GGA-PBEsol predicts that KNi2S2 (I4/mmm, tetragonal) has a heat of formation of -0.67 eV/atom. DFT-LDA gives Y2CoMnCSi2 (Cm, monoclinic) (remark: doubtful: it includes the strain energy of another functional's geometry) a heat of formation of -0.78 eV/atom. GGA-PBEsol predicts that Ti5Ru7 (P-3m1, trigonal) has a heat of formation of -0.26 eV/atom. r²SCAN predicts that PdNi2CoIn2 (Cmmm, orthorhombic) has a heat of formation of 0.04 eV/atom. r²SCAN gives AuIn (P21/m, monoclinic) a heat of formation of -0.26 eV/atom. In the lab, AuIn (phase not stated) shows a formation enthalpy of -10.8 kcal/mol (298.15 K). WC gives Ca2MgTe3 (Immm, orthorhombic) a heat of formation of -1.37 eV/atom. r²SCAN predicts that VFeCoAu (Pmmm, orthorhombic) (remark: doubtful) has a heat of formation of 0.00 eV/atom. r²SCAN+SOC gives BaAg2Ga3 (P6/mmm, hexagonal) a heat of formation of -0.28 eV/atom. MS2 gives Ir3Ge (Pm-3m, cubic) a heat of formation of 0.02 eV/atom. DFT-LDA predicts that HfRuGe (Ima2, orthorhombic) (remark: doubtful: it includes the strain energy of another functional's geometry) has a heat of formation of -0.80 eV/atom. PET-OMat-S (machine-learned potential) predicts that Pb5Se4Te (P-6m2) has a heat of formation of -0.45 eV/atom. r²SCAN predicts that Mn2GeAl (P4/mmm, tetragonal) (remark: doubtful: it includes the strain energy of another functional's geometry) has a heat of formation of 0.06 eV/atom. DFT-LDA gives CdSr2PtO5 (Immm, orthorhombic) a heat of formation of -1.93 eV/atom. PET-OMat-S (machine-learned potential) gives IrCo6Ni5 (Cmmm) a heat of formation of 0.01 eV/atom. vdW-DF-cx predicts that Zr3SnSi (Cmmm, orthorhombic) (remark: doubtful: it includes the strain energy of another functional's geometry) has a heat of formation of -0.74 eV/atom. GGA-PBEsol gives Lu2Ni3MnGe4 (P-4m2) a heat of formation of -0.62 eV/atom.